Cs3Sn2(SO4)2Cl3 in C2/m, monoclinic by r²SCAN shifted to the HSE06 gap → onset of direct absorption at 1 per μm 4.37 eV, calculated onset above band gap 0.39 eV, onset of direct absorption at 10 per μm 4.75 eV, direct absorption at 589 nm 0.00 per μm, efficiency of an ideal solar cell 0.5 μm thick by direct absorption 0.0 %